formula & space group & case & theory & remark & result \\
\hline
amorphous Ga-Zn oxide (Ga:Zn = 1:1) & - & O atom (bonded to 2 Ga and 1 Zn; 3.55 Å from the defect) at interstitial H (charge -1; as H on metal; nearest metals Zn at 1.6 Å, Zn at 1.7 Å, Ga at 3.2 Å, Ga at 3.2 Å and Ga at 3.5 Å) & LAK on r2SCAN geometries & such values missed their lab check; a learned potential made the glass; usually not the lowest form at this charge; includes a lasting rearrangement of the glass & quadrupole coupling C_Q of ¹⁷O 4.34 MHz \\
a-In–Ga–Zn–O with cation ratio In:Ga:Zn = 3:2:1 & - & O atom (bonded to 3 Ga; to 1 In and 2 Ga without the defect; 1.60 Å from the defect) at interstitial H (charge -1; as a hydroxyl; nearest metals Ga at 2.4 Å, In at 2.7 Å, Ga at 2.8 Å, Ga at 3.0 Å and Ga at 3.0 Å) & HSE06 on r2SCAN geometries & such values missed their lab check; a learned potential made the glass; metals trap two of the electrons, and in HSE06 such forms are almost never as stable as charge +1 & quadrupole coupling C_Q of ¹⁷O -3.24 MHz \\
interstitial O near the a-Al2O3/a-InGaZn4O7 interface & - & 4.3 Å into the amorphous InGaZn4O7 from interface 1, bonded to 1 Ga + 1 In + 2 Zn at charge 0, bonded to 2 Al + 1 In + 1 Zn at charge -2 & TASK & one site in one model; the glass itself may hold the carrier; includes a wider rearrangement of the stack; the defect moves or rebonds away from this site; not converged with the cell's size; its depth differs with its charge; the same calculation in HSE06 missed its lab check & transition level above valence band of amorphous InGaZn4O7 (0/-2) 0.68 eV \\
second transition state in the aqueous cleavage of the Si-Si bond of SiF2-Si on an edge of a ten-atom cage cut from silicon and capped with H, as on a (100) face (a cluster model of silicon) by water (helped by H3PO4) & - & 3 further explicit waters, etchant at 1 mol/L, associative path; at this point: Si-Si breaks and 2 H transfers & B3LYP-D4/C-PCM & - & Si-Si distance (bond to the leaving group) 3.459 Å; magnitude of the imaginary frequency 64 cm-1 \\
Hf_Sc in ScSi(010) (Sc-terminated, top-plane site) & - & in the c < a < b setting & r2SCAN+rVV10 on rescaled rev-vdW-DF2 geometries & the same calculation in rev-vdW-DF2 missed its lab check on pure metals; run without spin, though it may be magnetic & substitution energy (Hf taken from solid Hf, Sc returned to solid Sc) 0.95 eV \\
CuAl2 & I4/mcm & Cl-O pair (Cl off-centre on a vacant Al site and interstitial O), θ phase structure, 96-site supercell & RPBE on rescaled r2SCAN geometries & not checked against measurements; the lone Cl has another site of nearly the same energy; may include binding to the vacancy beside Cl & binding energy (of the most stable configuration found, positive if they attract) 0.323 eV \\
a-GaZnO (Ga:Zn = 1:2) & - & Zn atom (bonded to 4 O; 2.87 Å from the defect) at interstitial H (charge +1; as a hydroxyl; nearest metals Zn at 2.4 Å, Zn at 2.4 Å, Zn at 2.4 Å, Ga at 2.6 Å and Zn at 2.8 Å) & HSE06 on r2SCAN geometries & such values missed their lab check; a learned potential made the glass; includes a lasting rearrangement of the glass & quadrupole coupling C_Q of ⁶⁷Zn 27.2 MHz \\
MFM capacitor at V = 0 (film: Pca21 Hf0.5Zr0.5O2 (001), both electrodes: W (110)) & - & 8 cation planes thick, ordered alloy, bcc W strained to fit the film, abrupt single-domain model, polarization counted from cubic fluorite, with 1/2 O removed for each outermost cation at its top interface, at the top electrode & PBEsol on r2SCAN+rVV10 geometries & the same calculation in r2SCAN+rVV10 missed its lab check; includes any change in the interface's bonding & change in the electron barrier on polarization switching (pointing away from the electrode minus toward it) 0.34 eV \\
amorphous H12Si108 (a-Si:H, 10 at.% H) & - & reaction Si-H + NH3 → Si-NH2 + H2 of one molecule with one Si-H bond, one bond (d = 1.51 Å) picked for its low-lying product, attacked Si with 1 H and 3 Si neighbours, leaving H with 1 Si neighbours & r2SCAN on r2SCAN+rVV10 geometries & not checked against measurements; a learned potential made the glass; some cells of the glass have a lower form & energy of the molecule beside the bond before it reacts (relative to the free gas and the empty glass) 0.21 eV \\
ligand redistribution SiH2I2(g) + SiCl(CH3)3(g) → SiH2ClI(g) + SiI(CH3)3(g) & - & - & transition-state theory with Eckart tunneling on PW6B95-D3(BJ)//ωB97X-D3(BJ) & not checked against measurements & log10 of the rate constant in cm³ molecule⁻¹ s⁻¹ (100 °C, high-pressure limit) -37.3; log10 of the rate constant in cm³ molecule⁻¹ s⁻¹ (200 °C, high-pressure limit) -32.6; log10 of the rate constant in cm³ molecule⁻¹ s⁻¹ (300 °C, high-pressure limit) -29.5; log10 of the rate constant in cm³ molecule⁻¹ s⁻¹ (400 °C, high-pressure limit) -27.3 \\
Mo & Im-3m & ordered alloy with Mg on 1 of 16 Mo sites, neutral Mo15Mg cell of symmetry Pm-3m, in tension along [100], other stresses relaxed & DFT (r2SCAN) & - & strain energy (at 13.6% tensile strain) 218.7 meV/atom; strain energy (at 15% tensile strain) 253.6 meV/atom; strain energy (at 17.5% tensile strain) 310.6 meV/atom \\
the reactant complex of the gas-phase oxidative addition RhH(CO)3 + CH3CH2I → RhH(C2H5)I(CO)3 & - & singlet & ωB97X-D3(BJ) & - & C-I distance (bond that the reaction breaks) 2.13 Å; C-I Mayer bond order (bond that the reaction breaks) 1.01; Rh-C distance (bond that the reaction forms) 3.72 Å; Rh-C Mayer bond order (bond that the reaction forms) 0.00; Rh-I distance (bond that the reaction forms) 2.75 Å; Rh-I Mayer bond order (bond that the reaction forms) 0.47 \\
gaseous C2F & - & name: fluoroethynyl radical & binary-encounter-Bethe (BEB) theory on G0W0 levels//ωB97X-D3(BJ) & this method missed its lab check & peak total electron-impact ionization cross section 4.64 Å² \\
clean InAs(110) & - & etch step (*As)(*AsCl)(*Cl)2InCl → the surface without it + InCl3(g) (InCl3 leaving; once the site has reacted with 3 Cl2), 1.57 nm² surface cell & RPBE//r2SCAN+rVV10 & not checked against measurements & reaction energy (to the separated products) -0.57 eV \\
a regular Hf-O bond near the interface of amorphous HfO2 on monolayer MoS2 & - & 2.1 Å into the amorphous HfO2 from interface 1, total charge 0, reaction: Hf-O + HF → Hf-F + H-O & RPBE & one path at one site in one model; the start was held apart, and is no minimum; not checked against measurements & reaction energy (final less initial state) -1.34 eV \\
F-43m GaSb host with carbon incorporated at 1.56% of the antimony lattice positions (2.7×10²⁰ cm⁻³) & - & periodic impurity array (q = 0), undoped r2SCAN+rVV10 latt. params., w/o SOC & LAK on r2SCAN geometries & the same calculation in HSE06 missed its lab check & rise of the absorption edge (undoped host with as many holes in rigid bands) 0.319 eV; optical effective mass (undoped host with as many holes in rigid bands) 0.310 m_e; unscreened plasma energy (undoped host with as many holes in rigid bands) 1.10 eV \\
fragmentation of surface-bound Mo(NH)(PF3)2 into surface-bound Mo(NH)(PF3) and PF3 on the (001) face of beta-Mo2N terminated by molybdenum and nitrogen & - & - & RPBE//rev-vdW-DF2 & this method puts whole depositions too far uphill & reaction energy (each species adsorbed separately) 0.31 eV \\
O at the Σ11 (113)[1-10] symmetric tilt grain boundary in fcc Au & - & one solute atom per 0.71 nm² & DFT (PBEsol) & the same calculation in r2SCAN missed its lab check & segregation energy from an interstitial site in bulk Au (negative if bound) (most stable site) -0.46 eV \\
CH2 adsorbed on Ru(0001) precovered with 11.8 O per nm² & - & 1.02 nm² cell & rev-vdW-DF2 & - & net Bader charge on the adsorbate -0.24 e; work function change on adsorption -0.31 eV; highest harmonic wavenumber of the adsorbate 2976 cm-1 \\
gaseous AlFBr2 & - & name: dibromofluoroaluminium & binary-encounter-Bethe (BEB) theory on G0W0 levels//ωB97X-D3(BJ) & this method missed its lab check & peak total electron-impact ionization cross section 11.4 Å² \\
PF3(ads) on Mo5Si3(110) with Si termination & - & - & rev-vdW-DF2 & this method missed its lab check & adsorption energy (negative if bound) -1.23 eV; formation energy (against HF(g), PH3(g) and H2(g)) -2.63 eV \\
c-indium oxide & - & Ru on the In site, In site of S6 symmetry, q = +2, 3 unpaired electrons & DFT (r2SCAN) & - & on-site force constant of Ru (softest direction) 24.4 eV/Å²; on-site force constant of Ru (intermediate direction) 33.9 eV/Å²; on-site force constant of Ru (stiffest direction) 33.9 eV/Å² \\
O vacancy holding one H in amorphous In-Nb oxide (In:Nb = 5:1) & - & averaged across sites & HSE06 (relaxed in HSE06) & a learned potential made the glass; not checked against measurements & reaction energy per H of filling the vacancy from H2 gas (negative if favourable) (charge 0 when empty and +1 when filled, Fermi level at the conduction band minimum) -0.15 eV; reaction energy per H of filling the vacancy from H2 gas (negative if favourable) (charge +2 when empty and +1 when filled, Fermi level at the conduction band minimum) -0.06 eV \\
5-layer InSe in the AbbA/CaaC/AbbA/CaaC/AbbA configuration & - & anion positions in capital letters, lowest atomic plane first & rev-vdW-DF2 & not checked against measurements; sensitive to the choice of valence shells & interlayer binding energy (per interface) 15.86 meV/Å² \\